Q: What does DFT (r2SCAN) give for a neutral Vac_Si center (next to 1 C) in Si3C [R-3m, no. 166] (calculated in a cell of 32 atoms)?
A: The DOS within ~0.4 eV of EF is 0.160 states/eV per atom.

Task: estimate the SCAN result for a neutral Vac_Zr center in ZrW2 [Fd-3m, no. 227] (calculated in a cell of 24 atoms).
Answer: DOS within ~0.4 eV of EF 0.735 states/eV per atom

Q: What does PW91 give for Hf2ZrC2N [P2/m, no. 10]?
A: The DOS within ~0.4 eV of EF is 0.191 states/eV per atom.

Task: estimate the DFT (r2SCAN) result for a N_B center (9-fold site) in Ta3B4 [Immm, no. 71] (site fraction 1/20).
Answer: DOS within ~0.4 eV of EF 0.258 states/eV per atom

Q: What does DFT (PBEsol) give for TiTaSi2 [P-6m2, no. 187]?
A: The DOS within ~0.4 eV of EF is 0.497 states/eV per atom.

Task: estimate the DFT-LDA result for C substituting for Ge in Ge [Ia-3] (1 in 32).
Answer: DOS within ~0.4 eV of EF 0.218 states/eV per atom

Task: estimate the DFT (r2SCAN) result for Ta2Nb2MoWP6 [Amm2].
Answer: DOS within ~0.4 eV of EF 0.333 states/eV per atom and TaNbMoP3–TaNbWP3 mixing energy (Amm2 endmembers as reference) -0.466 meV per atom

Q: What does DFT (PBE) give for Hf2Zr2CN3 [C2/m, no. 12]?
A: The DOS within ~0.4 eV of EF is 0.284 states/eV per atom.

Task: estimate the DFT (PBE) result for rock-salt lutetium monosulfide [Fm-3m, no. 225].
Answer: DOS within ~0.4 eV of EF 0.399 states/eV per atom, VRH shear modulus G 41.46 GPa, Hill-averaged Young's modulus 109.6 GPa, elastic stiffness constant C11 258.7 GPa, elastic stiffness constant C12 24.27 GPa and elastic stiffness constant C44 17.00 GPa

Q: What does rev-vdW-DF2 give for a Cl_I center (site 2 of 2) in ordered RuBr1.5I1.5 [Amm2, no. 38] (site fraction 1/12) (remark: doubtful)?
A: The DOS within ~0.4 eV of EF is 0.643 states/eV per atom.

Q: What does SCAN give for a neutral C_i center in A15 niobium-germanium (calculated in a cell of 32 atoms)?
A: The DOS within ~0.4 eV of EF is 0.826 states/eV per atom.

Q: What does DFT (r2SCAN) give for an In_Ag center in Pt2AgZn [Pmmm, no. 47] (+1% (100) epitaxial strain ({100} in tetragonal indexing), dopant fraction 1/8)?
A: The DOS within ~0.4 eV of EF is 0.302 states/eV per atom.

Q: What does DFT (PBEsol) give for a Re_W center (next to 4 V and 4 W) in NbVW2 [P2/m, no. 10] (6.25% Re substitution)?
A: The DOS within ~0.4 eV of EF is 0.731 states/eV per atom.

Q: What does DFT (PBE) give for CsOs2O6 [I41/amd, no. 141] (remark: doubtful: the average over energy may be far from the value at the Fermi level itself, and can even change the other way)?
A: The DOS within ~0.4 eV of EF is 0.604 states/eV per atom.

Task: estimate the DFT (PBE) result for MoReS2Te2 [Imm2, no. 44].
Answer: DOS within ~0.4 eV of EF 0.411 states/eV per atom

Q: What does DFT (PBEsol) give for CoB [Pnma]?
A: The DOS within ~0.4 eV of EF is 0.305 states/eV per atom.

Q: What does DFT (r2SCAN) give for PbCdTe2 [R-3m, no. 166] (remark: doubtful)?
A: The DOS within ~0.4 eV of EF is 0.094 states/eV per atom.

Task: estimate the optB86b-vdW result for a neutral O interstitial in TaMo3S8 [Pmm2] (24-atom cell).
Answer: DOS within ~0.4 eV of EF 0.219 states/eV per atom

Q: What does DFT (PBE) give for an I_S center (site 1 of 3) in a sheet of TaSn2S3Se3 (site fraction 1/9)?
A: The DOS within ~0.4 eV of EF is 0.311 states/eV per atom.

Task: estimate the DFT (PBE) result for a neutral Vac_Nb center in niobium (calculated in a cell of 32 atoms) (remark: doubtful).
Answer: DOS within ~0.4 eV of EF 1.278 states/eV per atom

Q: What does DFT (PBE) give for W2MoS9 [Cmmm, no. 65]?
A: The DOS within ~0.4 eV of EF is 0.605 states/eV per atom.

Q: What does LAK give for a Ru_Co center in CoNiSi4 [Pmmn, no. 59] (site fraction 1/4)?
A: The DOS within ~0.4 eV of EF is 0.211 states/eV per atom.

Task: estimate the DFT (PBE) result for a neutral Ge_W center (next to 2 Ge and 8 Si) in W3Ge2Si4 [Fmm2, no. 42] (calculated in a cell of 27 atoms).
Answer: DOS within ~0.4 eV of EF 0.251 states/eV per atom

Task: estimate the DFT (PBEsol) result for a neutral Vac_Na center in NaAlSi [P4/nmm, no. 129] (calculated in a cell of 24 atoms).
Answer: DOS within ~0.4 eV of EF 0.200 states/eV per atom

Task: estimate the MS2 result for a Zn_Ga center in Ti5Ga3 [P63/mcm, no. 193] (16.7% Zn substitution).
Answer: DOS within ~0.4 eV of EF 0.996 states/eV per atom

Task: estimate the rSCAN result for WMo2ReS8 [Imm2, no. 44].
Answer: DOS within ~0.4 eV of EF 0.226 states/eV per atom

Q: What does DFT (PBE) give for CrW3 [Fm-3m]?
A: The DOS within ~0.4 eV of EF is 0.573 states/eV per atom, the VRH shear modulus G is 136.4 GPa, the Hill-averaged Young's modulus is 353.3 GPa, the maximum zone-centre phonon frequency ω_max of the modelled cell is 246.8 cm^-1, the Drude ħω_p (rms average over x, y and z) is 5.579 eV and the product of resistivity and electron mean free path, averaged over directions is 9.109 10⁻¹⁶ Ω m².

Task: estimate the DFT (r2SCAN) result for a neutral Pt-on-Co antisite (next to 2 Co, 2 Pd and 6 Si) in Co2PtPdSi4 [Pm] (32-atom cell).
Answer: DOS within ~0.4 eV of EF 0.221 states/eV per atom

Q: What does DFT-LDA give for Pt3Ni5Si4 [P3m1]?
A: The DOS within ~0.4 eV of EF is 0.419 states/eV per atom.

Q: What does DFT (PBE) give for a neutral S vacancy in a sheet of TiSSe (36-atom cell) (remark: doubtful)?
A: The DOS within ~0.4 eV of EF is 0.315 states/eV per atom, the spin polarization near the Fermi level is 9.24 % and the total spin magnetic moment of the cell is 0.823 μB.

Task: estimate the DFT (PBE) result for a neutral Vac_Ti center in TiAlC2 [R-3m, no. 166] (calculated in a cell of 28 atoms).
Answer: DOS within ~0.4 eV of EF 0.513 states/eV per atom

Q: What does rSCAN give for Mg4P2Se [P4/mmm, no. 123]?
A: The DOS within ~0.4 eV of EF is 0.362 states/eV per atom.